Simulation summary

## gas-phase dissociative electron attachment e⁻ + ZnHEt → ZnEt + H⁻
r²SCAN-D4//ωB97X-D3(BJ) results
remark: not checked against measurements
thermochemical threshold energy at 0 K: 2.54 eV

## appearance of Br⁺ from gaseous NbO2Br under electron impact (co-products: NbO2 + 2 e⁻)
B2GP-PLYP-D3(BJ)//ωB97X-D3(BJ) results
remark: not checked against measurements
thermochemical threshold energy at 0 K: 15.77 eV

## the gas-phase dissociative electron attachment e⁻ + AsH2(NH2) → AsH2 + NH2⁻
PBE0-D3(BJ)//ωB97X-D3(BJ) results
remark: not checked against measurements
thermochemical threshold energy at 0 K: 2.10 eV

## gas-phase dissociative ionization e⁻ + ZnMe(hmds) → Zn(hmds)⁺ + CH3 + 2 e⁻, hmds: bis(trimethylsilyl)amido
PBE0-D3(BJ)//ωB97X-D3(BJ) results
remark: not checked against measurements
thermochemical threshold energy at 0 K: 10.42 eV

## the gas-phase dissociative ionization e⁻ + Ti(OiPr) → Ti + OiPr⁺ (rearranged) + 2 e⁻
B2GP-PLYP-D3(BJ)//ωB97X-D3(BJ) results
remark: not checked against measurements; a ground state's spin is unsure
thermochemical threshold energy at 0 K: 9.53 eV

## appearance of H⁺ from gaseous CoHF under electron impact (co-products: CoF + 2 e⁻)
B2GP-PLYP-D3(BJ)//ωB97X-D3(BJ) results
remark: not checked against measurements; a ground state's spin is unsure
thermochemical threshold energy at 0 K: 16.65 eV

## gas-phase dissociative electron attachment e⁻ + MoCl3(OtBu) → MoCl2(OtBu) + Cl⁻
r²SCAN-D4//ωB97X-D3(BJ) results
remark: not checked against measurements
thermochemical threshold energy at 0 K: 0.07 eV

## gas-phase dissociative ionization e⁻ + VCl3(OEt) → VCl2(OEt)⁺ + Cl + 2 e⁻
PBE0-D3(BJ)//ωB97X-D3(BJ) results
remark: not checked against measurements
thermochemical threshold energy at 0 K: 11.50 eV

## the gas-phase dissociative electron attachment e⁻ + AlCl2(NMe2) → AlCl(NMe2) + Cl⁻
B2GP-PLYP-D3(BJ)//ωB97X-D3(BJ) results
remark: not checked against measurements
thermochemical threshold energy at 0 K: 1.54 eV

## gas-phase electron–CuH2 collision process yielding the CuH⁺ fragment ion, a neutral H atom and 2 free electrons
B2GP-PLYP-D3(BJ)//ωB97X-D3(BJ) results
remark: not checked against measurements
thermochemical threshold energy at 0 K: 10.59 eV

## electron-induced dipolar dissociation of gaseous CF3CF=CH2 into F⁻ and CF3CCH2⁺, parent molecule: 2,3,3,3-tetrafluoropropene
PBE0-D3(BJ)//ωB97X-D3(BJ) results
remark: not checked against measurements
thermochemical threshold energy at 0 K: 11.25 eV

## appearance of Cl⁺ from gaseous GeH2Cl2 under electron impact (co-products: GeH2Cl + 2 e⁻)
r²SCAN-D4//ωB97X-D3(BJ) results
remark: not checked against measurements
thermochemical threshold energy at 0 K: 17.05 eV

## the gas-phase ion-pair formation e⁻ + YCl2(NCO) → YCl2⁺ + NCO⁻ + e⁻
PBE0-D3(BJ)//ωB97X-D3(BJ) results
remark: not checked against measurements
thermochemical threshold energy at 0 K: 8.40 eV

## GaFCl⁻ formation by electron attachment to gas-phase GaHFCl with loss of a neutral hydrogen atom
CCSD(T)//ωB97X-D3(BJ) results
remark: not checked against measurements
thermochemical threshold energy at 0 K: 0.37 eV

## gas-phase dissociative electron attachment e⁻ + CH2Ph → Ph⁻ + CH2, parent molecule: benzyl radical
B2GP-PLYP-D3(BJ)//ωB97X-D3(BJ) results
remark: not checked against measurements; spin-contaminated
thermochemical threshold energy at 0 K: 4.07 eV

## gas-phase dissociative electron attachment e⁻ + InH3(PMe3) → InH2(PMe3)⁻ + H
B2GP-PLYP-D3(BJ)//ωB97X-D3(BJ) results
remark: not checked against measurements
thermochemical threshold energy at 0 K: 2.17 eV

## CHCN⁻ formation by electron attachment to gas-phase CH2CN with loss of a neutral hydrogen atom, parent molecule: cyanomethyl radical
ωB97M-V//ωB97X-D3(BJ) results
remark: not checked against measurements
thermochemical threshold energy at 0 K: 2.43 eV

## the gas-phase ion-pair formation e⁻ + GeCl4 → GeCl3⁺ + Cl⁻ + e⁻
B2GP-PLYP-D3(BJ)//ωB97X-D3(BJ) results
remark: not checked against measurements
thermochemical threshold energy at 0 K: 8.71 eV

## gas-phase dissociative electron attachment e⁻ + B(OiPr) → B⁻ + OiPr
B2GP-PLYP-D3(BJ)//ωB97X-D3(BJ) results
remark: not checked against measurements
thermochemical threshold energy at 0 K: 6.10 eV

## gas-phase dissociative electron attachment e⁻ + Al(EtCp) → Al⁻ + EtCp
r²SCAN-D4//ωB97X-D3(BJ) results
remark: not checked against measurements
thermochemical threshold energy at 0 K: 3.22 eV

## the gas-phase dissociative ionization e⁻ + BMe2(O2CH) → BMe(O2CH) + CH3⁺ + 2 e⁻
ωB97M-V//ωB97X-D3(BJ) results
remark: not checked against measurements
thermochemical threshold energy at 0 K: 13.20 eV

## gas-phase dissociative electron attachment e⁻ + MnCp(OH) → Mn(OH)⁻ + Cp
ωB97M-V//ωB97X-D3(BJ) results
remark: not checked against measurements
thermochemical threshold energy at 0 K: 2.24 eV

## loss of Br⁻ from SeOBr2 on gas-phase electron attachment to leave neutral SeOBr
ωB97M-V//ωB97X-D3(BJ) results
remark: not checked against measurements
thermochemical threshold energy at 0 K: -1.71 eV

## gas-phase electron–LaBr2(NH2) collision process yielding the LaBr(NH2)⁺ fragment ion, a neutral Br atom and 2 free electrons
CCSD(T)//ωB97X-D3(BJ) results
remark: not checked against measurements
thermochemical threshold energy at 0 K: 10.12 eV

## the gas-phase dissociative electron attachment e⁻ + ZnH(OH) → ZnH⁻ + OH
CCSD(T)//ωB97X-D3(BJ) results
remark: not checked against measurements
thermochemical threshold energy at 0 K: 3.64 eV

## gas-phase dissociative ionization e⁻ + IrMe(CO)3 → Ir(CO)3 + CH3⁺ + 2 e⁻
r²SCAN-D4//ωB97X-D3(BJ) results
remark: not checked against measurements
thermochemical threshold energy at 0 K: 12.72 eV

## gas-phase ion-pair formation e⁻ + MoCl3(NEtMe) → MoCl3⁻ + NEtMe⁺ (rearranged) + e⁻
ωB97M-V//ωB97X-D3(BJ) results
remark: not checked against measurements
thermochemical threshold energy at 0 K: 5.47 eV

## appearance of O⁺ from gaseous CuO2 under electron impact (co-products: CuO + 2 e⁻)
PBE0-D3(BJ)//ωB97X-D3(BJ) results
remark: not checked against measurements; the double hybrid and the other functionals disagree; a ground state's spin is unsure
thermochemical threshold energy at 0 K: 16.56 eV

## gas-phase dissociative ionization e⁻ + SiH3(SMe) → SiH2(SMe)⁺ + H + 2 e⁻
r²SCAN-D4//ωB97X-D3(BJ) results
remark: not checked against measurements
thermochemical threshold energy at 0 K: 10.67 eV

## CF3⁻ formation from Al(CF3)2 by gas-phase DEA with loss of neutral Al(CF3)
B2GP-PLYP-D3(BJ)//ωB97X-D3(BJ) results
remark: not checked against measurements
thermochemical threshold energy at 0 K: -0.08 eV

## appearance of H⁺ from gaseous SnH2(OH2) under electron impact (co-products: SnH(OH2) + 2 e⁻)
ωB97M-V//ωB97X-D3(BJ) results
remark: not checked against measurements
thermochemical threshold energy at 0 K: 16.20 eV

## gas-phase dissociative electron attachment e⁻ + Te(NMe2)2 → Te(NMe2)⁻ + NMe2
ωB97M-V//ωB97X-D3(BJ) results
remark: not checked against measurements
thermochemical threshold energy at 0 K: 0.12 eV